Simulation summary

Q: What does GGA-PBE give for P substituting for Se in PtSeTe (P3m1) (1 in 9)?
A: The a is 3.943 angstrom, the lattice constant c is 5.188 angstrom, the mean dopant-site bond length (CN = 3) is 2.469 angstrom and the volume change per atom is -1.189 %.

Task: estimate the GGA-PBE result for InScY2N4 (R3m) (with -3.6% equibiaxial strain applied parallel to (0001)).
Answer: a 3.265 angstrom and lattice constant c 33.22 angstrom